Computed values

Task: estimate the r2SCAN+rVV10 result for a rearranged form of α-cristobalite SiO2(101) with NH2, after adsorbing 0.6 HF per nm² (1.63 nm² cell) (remark: the surface is metastable, as it has a lower form).
Answer: mean Bader charge of added F bonded to 1 Si -0.88 e and average F-Si distance for added F with 1 bonded Si neighbors 1.587 Å

Q: What does r2SCAN+rVV10 give for the reaction Si-O + H2S → Si-SH + H-O of one molecule with one Si-O bond in non-crystalline SiO2 with 1 mol of OH per 6 mol of Si (simulation cell Si36O75H6) (transition state for attack on a representative 1.59 Å Si–O bond, attacked Si coordinated by 4 O, leaving O by 2 Si at 172° to that bond) (remark: the glass is a bond-switching model; the attacked bond doesn't fully break)?
A: The Bader charge on Si at the site of attack is 3.18 e, the leaving O Bader charge is -1.53 e, the Bader charge of the sulfur from the molecule is -0.57 e and the net atomic charge of the transferred H from Bader analysis is 0.62 e.

Task: estimate the PBEsol ΔSCF on r2SCAN+rVV10 geometries result for a Mo atom (bonded to O and 4 Cl, and to Rh of the surface) of intact adsorbed MoOCl4 on bare Rh(111) surface (coverage 1.01 × 10¹⁴ cm⁻²) (remark: its lab check passed, but had no case like this; its calibration, in a metal, may not carry over; at best metastable, as a reacted form is lower; less sure for a transition metal in a compound).
Answer: Mo 3d5/2 binding energy (referenced to the Fermi level, calibrated to one measured line) 229.04 eV

Task: estimate the RPBE-D3//r2SCAN+rVV10 result for Mo(CO)6 adsorbed on a free monolayer of MoS2, with one top S in 16 missing (coverage 0.72 per nm², intact) (remark: not checked against measurements; at best metastable, as a reacted form is lower in r2SCAN+rVV10).
Answer: energy of adsorption, negative when adsorption is favorable -0.50 eV

Task: estimate the r2SCAN+rVV10//rev-vdW-DF2 result for MoOBr4* on Si-terminated Mo5Si3(110) (remark: the same calculation in rev-vdW-DF2 missed its lab check).
Answer: E_ad (negative = bound) -4.22 eV and formation energy referenced to solid Mo and gas-phase HBr, H2O and H2 -5.17 eV

Q: What does ωB97M-V/SMD//B3LYP-D4 give for the first intermediate of Si-N bond cleavage by H2PO4⁻ in the silicon nitride cluster model Si(OH)F2-NHSiH3 in aqueous solution (3 further explicit waters, etchant at 1 mol/L, associative path; at this point: adduct)?
A: The Si-N Wiberg bond order (bond to the leaving group) is 0.78, the IAO atomic charge at the Si centre is 1.90 e and the charge of the departing N atom in the intrinsic atomic orbital basis is -1.19 e.

Q: What does HSE06-D3(BJ)//r2SCAN+rVV10 give for the etch step (*N)2(*NH)SiF + HF(g) + NH3(g) → (*N)(*NH)SiF2 + *NH + NH3(g) (HF breaking the Si-N back bond (to *N), with NH3 as the proton's relay) on β-Si3N4(0001) with 6.0 F and 6.0 NH per nm² (1.50 nm² cell) (remark: r2SCAN+rVV10 missed its lab check on barriers; a better way to the gas may need less)?
A: The ΔE_overall (maximum of later-state minus earlier-state energy, incl. desorption) is 1.33 eV.

Task: estimate the r2SCAN ΔSCF result for the metal atom (of those within 4 Å) whose 1s level changes most at interstitial H (charge +1) in amorphous In-Ga-Zn oxide (In:Ga:Zn = 3:1:1) (remark: not checked against measurements; a learned potential made the glass; without the cell's charged background, about 0.2 eV higher per unit of positive charge; some sites aren't minima in HSE06; some sites include a lasting rearrangement of the glass).
Answer: mean In 3d core-level binding-energy shift over 22 In sites (relative to the In mean in the defect-free film) 0.22 eV, lowest shift in In 3d core-electron binding energy (ΔCEBE) among 22 indium sites, measured from the indium mean in the defect-free film -0.37 eV, In 3d chemical shift with respect to the average In 3d binding energy in the defect-free film, highest of 22 sites where that atom is indium 0.68 eV, mean In 3d binding energy of the 8 sites bound to 5 O minus that of all In atoms in the defect-free film 0.36 eV and mean In 3d binding energy of the 13 sites bound to 6 O minus that of all In atoms in the defect-free film 0.12 eV

Q: What does r2SCAN give for an In atom (bonded to 4 O and 1 H; to 6 O without the defect; 1.91 Å from the defect) at interstitial H (charge -1; as H on metal; nearest metals Ga at 1.8 Å, In at 1.9 Å, Ga at 3.1 Å, Ga at 3.3 Å and Ga at 3.3 Å) in amorphous In-Ga-Zn oxide (In:Ga:Zn = 1:3:2) (remark: not checked against measurements; a learned potential made the glass; usually not the lowest form at this charge; includes a lasting rearrangement of the glass; without the cell's charged background, about 0.2 eV higher per unit of positive charge; with the core hole its sign may differ)?
A: The In 1s BE shift (initial state only) vs. mean In BE of the defect-free film is 0.67 eV and the In 1s BE shift (initial state only, same atom, defective minus pristine) is 0.20 eV.

Task: estimate the r2SCAN with HSE06 band edges result for an arsenic dopant on an oxygen site in B-niobium pentoxide (C2/c) (site 8f, 2 × Nb, mean distance 1.94 Å, growth optimized for incorporation, Δμ(As) = 0 eV, Δμ(O) = -3.19 eV vs. elemental references) (remark: not checked against measurements).
Answer: formation energy at the VBM for charge state +2 -2.58 eV

Task: estimate the HSE06 on r2SCAN geometries result for an In atom (bonded to 5 O; 2.27 Å from the defect) at an O vacancy (charge +2; the missing O was bonded to 3 In and 1 Ga; nearest metals In at 2.2 Å, In at 2.3 Å, Ga at 2.4 Å, In at 2.5 Å and In at 3.3 Å) in amorphous 2:1:1 indium-gallium-zinc oxide (remark: such values missed their lab check, which had only other elements; a learned potential made the glass).
Answer: ¹¹⁵In nuclear quadrupole coupling constant (C_Q) 366 MHz

Task: estimate the r2SCAN on r2SCAN+rVV10 geometries result for a surface O atom (bonded to 5 La; 3.3 Å below the adsorbate-free surface's top heavy atom) beside the adsorbed product of the step O-Zr(NEtMe)3* + H2O → O-Zr(NEtMe)2(OH)* + HNEtMe (earlier: Zr(NEtMe)4 binds at O-H and loses NEtMe as HNEtMe) on hydroxylated hexagonal La2O3(0001) with a surface OH concentration of 10.0 × 10¹⁴ cm⁻² (coverage 0.83 × 10¹⁴ cm⁻²) (remark: one of several forms of this termination; the surface is metastable, as it has a lower form; the product may have lower forms; a little less sure, as it converged slowly).
Answer: q_Bader(O) with the core hole (hole charge included) -0.85 e

Q: What does r2SCAN-D4/SMD//B3LYP-D4 give for H3O⁺-mediated Si–O bond hydrolysis in Si(CH3)(OH)2–OSiH3 (low-k SiCOH cluster model) in aqueous solution (1 M etchant, 2 more waters treated explicitly, associative channel) (remark: this method missed its lab check; the change with temperature is unreliable; probably too high, as the hydronium must stay beside the bond)?
A: The log10(k_Eyring/s⁻¹) per bond at 80 °C with 1 mol/L etchant is -1.5 and the log10(k_Eyring/s⁻¹) per bond at 160 °C with 1 mol/L etchant is -0.5.

Q: What does r2SCAN give for Ca migration by the interstitial mechanism in anatase TiO2 (I41/amd) (path: the lowest for long-range travel, charge +2) (remark: a rival form or path lies close; not checked against measurements)?
A: The minimum eigenvalue of ΔP_ij = P_ij(saddle) − ⟨P_ij(ground state)⟩, averaged over orientations, P being the elastic dipole tensor (positive for expansion) is -10.4 eV, the intermediate principal component of the activation elastic dipole, saddle point minus orientation-averaged ground state (positive if it expands the crystal) is 4.4 eV and the ΔP_max, largest principal elastic dipole of the transition state after subtracting the orientation-averaged ground-state dipole (positive for dilatation of the crystal) is 18.5 eV.

Task: estimate the HSE06 result for a magnesium dopant on a hafnium site next to a tin dopant on a hafnium site in monoclinic hafnium oxide (P21/c) (charge -1, spin 1/2, about C1 symmetry, nucleus: Hf with 7 O at 2.03 to 2.21 Å, 2.17 Å from the atom with the most spin) (remark: this charge is never the stable one; the isotropic part lacks core polarization).
Answer: hafnium-177 hyperfine interaction tensor eigenvalue closest to zero -18.4 MHz, ¹⁷⁷Hf HFC principal value A_ii (second largest in magnitude) -19.1 MHz and ¹⁷⁷Hf A-tensor eigenvalue of largest magnitude -21.3 MHz

Q: What does RPBE on rescaled r2SCAN geometries give for a freestanding 1.53 nm thick membrane with (111) surface orientation, made of ScAl2 (Fd-3m) (slab of 13 atomic planes cleaved to leave Al 1.64 Å above the underlying Sc plane on each face, conduction along [1-21] at 300 K) (remark: not checked against measurements)?
A: The ballistic conductance normalised to width is 7.81 G₀/nm, the ballistic conductance per unit cross-sectional area is 0.391 ×10¹⁵ S/m², the ballistic G/A as a fraction of the bulk value is 0.731 and the conductivity relative to bulk at the same constant relaxation time is 0.632.

Q: What does RPBE give for diffusion of the pair of substitutional P and a vacancy on Ru sites along the Σ3 (112)[1-10] symmetric tilt grain boundary in CsCl-type RuAl (remark: not checked against measurements; the defect's lowest form includes an antisite, and might come apart; a path might leave an antisite behind)?
A: The activation energy for migration along [1-10] is 2.26 eV and the activation energy for migration along [11-1] is 2.93 eV.

Task: estimate the optB86b-vdW result for monolayer boron phosphide on a polar monolayer of α-In2Se3-type Ga2Se3 (2×2 on √3×√3 cells, rotated by 30°, the polar layer strained to fit, the polar layer's dipole away from boron phosphide, which lies on its sixfold side) (remark: not checked against measurements).
Answer: change in electrostatic potential from the vacuum below to the vacuum above -0.907 V

Task: estimate the HSE06 result for substitutional oxygen in diamond cubic silicon (Fd-3m) (total spin moment of 1 μB in the +1 charge state and 0 μB in the 0 charge state) (remark: it has rearranged away from the named sites; a lower electronic state was found; one vibration describes it poorly; from an extrapolated curve; such barriers missed their lab check, and real ones can be far lower).
Answer: Marcus barrier for hole capture in charge state 0 0.09 eV

Q: What does r2SCAN give for an N vacancy near the interface of Al2SiO5 on GaN(0001) (1.5 Å into the GaN from interface 1, the Ga face, (0001), of GaN against Al2SiO5, at a site bonded to 4 Ga, Fermi level at the VBM of GaN, against N2 molecules) (remark: one site in one model; not checked against measurements)?
A: The ΔE_f, charge state 0 is 4.04 eV, the ΔE_f, charge state -1 is 6.23 eV and the ΔE_f, charge state -3 is 13.68 eV.

Q: What does harmonic transition-state theory on RPBE//rev-vdW-DF2 give for Hf(HCl)(NH)Cl2(a) → Hf(NH)Cl2(a) + HCl(a), HfN(100), Hf/N termination (remark: freeing the products takes more than this barrier; a reactant or product has no intact minimum; further bonds break past the saddle)?
A: The base-10 logarithm of the forward reaction rate constant in s⁻¹ at 200 °C is 12.5, the base-10 logarithm of the forward reaction rate constant in s⁻¹ at 300 °C is 12.6 and the base-10 logarithm of the forward reaction rate constant in s⁻¹ at 400 °C is 12.6.

Task: estimate the BEEF-vdW on rescaled rev-vdW-DF2 geometries result for outward migration of atomic nitrogen at the silicon-terminated (10-12) surface of TaSi2 (least tightly bound of 5 adsorbed N per cell (4.9 per nm²), returning to its most stable surface site from its most stable site up to 2.15 Å below, with the others kept on the surface) (remark: not checked against measurements).
Answer: energy barrier for the entire pathway, neglecting zero-point vibrational energy 0.41 eV

Q: What does one-shot HSE06 on r2SCAN+rVV10 orbitals and geometries give for an antipolar Pbca Hf0.5Zr0.5O2 (201) slab in vacuum (8 cation layers) (indexed using lattice parameters 10.0, 5.2 and 5.1 Å, alternating planes of hafnium and zirconium, uptake of 3 H2O per 75 Å² cell on each face) (remark: not checked against measurements; sensitive to the arrangement of H)?
A: The shift in bulk-based ionization potential from the bare-slab value (averaged over both surfaces) is 0.64 eV.

Task: estimate the binary-encounter-Bethe (BEB) theory on G0W0 levels//ωB97X-D3(BJ) result for gaseous SeMe(NEt2) (name: (diethylamido)(methyl)selenium) (remark: not checked against measurements).
Answer: total electron impact ionisation cross-section at 70 eV 22.3 Å², total electron impact ionisation cross-section at 100 eV 21.4 Å², total electron impact ionisation cross-section at 200 eV 16.6 Å², total electron impact ionisation cross-section at 500 eV 9.55 Å² and total electron impact ionisation cross-section at 1000 eV 5.74 Å²